DFT results

Formula  System  Method  Sn-O Wiberg bond order (bond to the leaving group)  Intrinsic atomic orbital charge on the central Sn [e]  Intrinsic atomic orbital charge on the leaving O [e]
third transition state in the aqueous cleavage of the Sn-O bond of SnF3-OSi(OH)3 (a cluster model of a silicate of Sn) by H3PO4  3 further explicit waters, etchant at 1 mol/L, a path on which the metal first binds the new group; at this point: Sn-O breaks  ωB97M-V/SMD//B3LYP-D4  0.12  2.09  -0.87